First-principles data

r2SCAN+rVV10 run on ZrO₂:(Ba,Nb) in the polar Pca2₁ phase, on 3.12% and 6.25% of cation sites respectively, stress-free, one quasi-random Zr29Nb2BaO64 cell, uniform polarization reversal through the tetragonal structure finished: average volume per cation in the transition-state structure = 34.47 Å³, calculated energy gap (at the transition state) = 3.59 eV